DFT results

Q: What does r2SCAN give for an In atom (bonded to 6 O at 2.14 to 2.58 Å) in amorphous InGaZnO_x (In/Ga/Zn molar ratio 1/1/2) (defect-free, quenched sample 7) (remark: such values missed their lab check, which had only other elements; a learned potential made the glass)?
A: The quadrupole coupling constant C_Q of ¹¹⁵In is 234 MHz and the asymmetry ηQ of the quadrupole coupling tensor is 0.65.

Task: estimate the PBEsol ΔSCF on r²SCAN+rVV10 geometries result for an F atom (bonded to Pt of the surface; one of 2 alike) of reacted NF3 (split into FN (on Pt) and 2 × F (on Pt)) on adsorbate-free Pt (111) facet (coverage 0.94 per nm²) (remark: not checked against measurements; other products may be lower).
Answer: F 1s binding energy shift relative to F bonded to N in gas-phase NF₃ (work function of the adsorbate-free surface added) -7.42 eV

Q: What does HSE06-D3(BJ)//r²SCAN+rVV10 give for the reaction O-H* + BCl3 → O-BCl2* + HCl (first ligand exchange) on hydroxylated monoclinic HfO2(-111), with 2.3 terminal OH, 2.3 bridging OH and 2.3 H2O per nm² (1.31 nm² cell) (remark: not checked against measurements; other bonds change too)?
A: The energy of the separated products relative to the separated reactants is -1.88 eV.

Q: What does HSE06 ΔSCF on r²SCAN+rVV10 geometries give for a C atom (in C2H3O2; bonded to 3 H and C) of the adsorbed product of the step OH* + AcOH → OAc* + H2O on hydroxyl-terminated hexagonal La₂O₃(0001) with a surface OH density of 10.0 nm⁻² (coverage 0.83 per nm²) (remark: its lab check passed, but had no case like this; one of several forms of this termination; the surface is metastable, as it has a lower form; the product may have lower forms; a little less sure, as it converged slowly)?
A: The C 1s BE (vs. E_vac of the adsorbate-free surface, one-point calibration to experiment) is 289.84 eV.

Task: estimate the HSE06 on r²SCAN geometries result for an In atom (bonded to 5 O; 3.79 Å from the defect) at an O vacancy holding one H (charge -1; as H on metal; the missing O was bonded to 2 In and 2 Zn; nearest metals Zn at 1.9 Å, In at 2.1 Å, Zn at 2.4 Å, In at 2.5 Å and Zn at 2.9 Å) in a-InZnO (In:Zn = 1:2) (remark: such values missed their lab check, which had only other elements; a learned potential made the glass; it may ionize in a larger cell; metals trap two of the electrons, and in HSE06 such forms are almost never as stable as charge +1; includes a lasting rearrangement of the glass).
Answer: quadrupole coupling constant C_Q of ¹¹⁵In 161 MHz

Q: What does PBEsol give for randomly placed Sn atoms on Si sites in cobalt disilicide in Fm3̄m (12.1 per 100 lattice sites, or 18% of the Si sites)?
A: The typical nearest-neighbor distance d(Sn–Sn) is 2.90 Å, the typical distance d(Sn–Co) to the closest Co atom is 2.45 Å, the typical distance d(Sn–Si) to the closest Si atom is 2.74 Å, the typical nearest-neighbor distance d(Co–Co) is 3.67 Å, the typical distance d(Co–Si) to the closest Si atom is 2.27 Å and the typical nearest-neighbor distance d(Si–Si) is 2.61 Å.

Q: What does LAK on r²SCAN geometries give for an In atom (bonded to 7 O; to 6 O without the defect; 2.59 Å from the defect) at interstitial H (charge -1; as a hydroxyl; nearest metals In at 2.6 Å, In at 2.7 Å, In at 2.7 Å, In at 2.9 Å and In at 2.9 Å) in amorphous In₂O₃ (a-In₂O₃) (remark: such values missed their lab check, which had only other elements; a learned potential made the glass; metals trap two of the electrons, and in HSE06 such forms are almost never as stable as charge +1; includes a lasting rearrangement of the glass)?
A: The quadrupole coupling constant C_Q of ¹¹⁵In is 185 MHz.

Q: What does r²SCAN+rVV10 give for a freestanding Hf₀.₅Zr₀.₅O₂ membrane with (111) faces and 6 cation layers, derived from the monoclinic P21/c polymorph (Hf and Zr in alternate planes, bare, doped with 2 Y for Hf and 1 O vacancy per 49 Å² cell, dopants in the middle layers) (remark: not checked against measurements)?
A: The site-averaged yttrium effective coordination number is 6.3, the average bond length around yttrium is 2.264 Å, the average q_Bader(Y) is 2.23 e, the Y–Y NN distance is 3.57 Å, the min. V_O–Y spacing is 1.98 Å and the mean change in the vectors of bonds distant from the dopant sites is 0.06 Å.

Task: estimate the PBEsol ΔSCF on r²SCAN+rVV10 geometries result for a C atom (in CH2; bonded to 2 H, and to C and Si of the surface) of reacted CH2 (turned into C2H5 (with CH3 from the slab, on Si)) on silylated SiO₂ (α-cristobalite, (101) face) with 2.4 –OSi(CH₃)₃ and 2.4 residual OH per nm² (coverage 0.61 per nm²) (remark: not checked against measurements; one of several forms of this termination; other products may be lower).
Answer: ΔEB(C 1s) relative to C bound to 4 H in CH₄(g) -1.98 eV

Task: estimate the rev-vdW-DF2//r²SCAN+rVV10 result for the reaction Ga(CH3)3(g) → Ga(CH3)2* + CH3* (dissociative adsorption; Ga(CH3)2 goes to the P atom and CH3 to the In atom) at two top atoms that face each other across a trough (bare In and bare P) on clean InP(110) slab (1.47 nm² cell) (remark: not checked against measurements).
Answer: E_ads before reaction (negative = bound) -1.02 eV and reaction energy relative to the separated reactants -0.96 eV

Task: estimate the rev-vdW-DF2 result for the band of the O-H stretch of OH bonded to Ga (one mode per cell) at the reacting site after the step O-H* + SiMe3(NMe2) → O-SiMe3* + HNMe2 on amorphous InGaZnO4 with 6.9 OH per nm² (1.2 nm² cell) (remark: one small patch, and a learned potential made the glass; the product may have lower forms).
Answer: average length of the bonds undergoing the stretching vibration 0.974 Å

Task: estimate the B3LYP-D4/C-PCM result for the third transition state in the aqueous cleavage of the Ge-Ge bond of Ge(OGeH3)3-GeH3 (a cluster model of germanium under its native oxide) by HF (3 further explicit waters, etchant at 1 mol/L, associative path; at this point: 2 H transfers).
Answer: germanium–germanium separation along the bond to the leaving group 4.224 Å and imaginary frequency magnitude 193 cm-1

Task: estimate the rev-vdW-DF2 result for CH₃ on CH₃-precovered (6.8 nm⁻²) Co/Si-terminated CoSi(100) (1.17 nm² cell) (remark: this method missed its lab check on clean surfaces; the layer rearranges into a higher form than its reference, and a lower one may exist).
Answer: adsorption energy E_ads (negative = bound) -1.53 eV and change in adsorption energy relative to the clean surface (positive = weaker binding) 0.77 eV

Task: estimate the r²SCAN with a full core hole result for an O atom (neighbours Ga at 1.85 Å (which has 4 O), Zn at 2.06 Å (4 O), In at 2.08 Å (5 O)) in amorphous InGaZnO_x (In/Ga/Zn molar ratio 3/1/2) (defect-free, quenched sample 6, 1 eV broadening, energy scale calibrated to ZnO's measured peak) (remark: not checked against measurements; a learned potential made the glass).
Answer: O K-edge XAS cross section at the maximum of the sole peak 1.10 Mb

Task: estimate the ωB97M-V//ωB97X-D3(BJ) result for an intermediate of the gas-phase ligand exchange MnCp2 + Al(CH3)3 → Mn(CH3)Cp + Al(CH3)2Cp (sextet, with both the old and the new bonds) (remark: not checked against measurements; a ground state's spin is unsure).
Answer: ΔH(298 K) relative to separated reactants -41.5 kJ mol⁻¹

Task: estimate the RPBE on r²SCAN geometries result for a substitutional Au atom in tungsten in Pm3̄n (the lowest of the inequivalent sites) (remark: not checked against measurements).
Answer: dissolution energy of Au, referenced to bulk Au 1.28 eV